First-principles data

O(2×1)/Mo(110) with threefold-hollow adsorption at θ_O = 0.5, C atom (bonded to H, 2 C and Hf; one of 10 alike) of intact adsorbed HfCp2Cl2, coverage 0.89 × 10¹⁴ cm⁻²
functional: r²SCAN+rVV10
length of the C–H bond: 1.08 angstrom
carbon–carbon bond length: 1.42 angstrom
length of the C–Hf bond: 2.50 angstrom
z − z(top heavy atom of the adsorbate-free surface): 3.9 angstrom